## amorphous InGaZnO4 of low density (5.53 g/cm³), In atom (bonded to 6 O at 2.10 to 2.26 Å), defect-free, quenched sample 1
LAK on r²SCAN geometries results
remark: such values missed their lab check, which had only other elements; a learned potential made the glass
indium-115 quadrupolar coupling C_Q: 185 MHz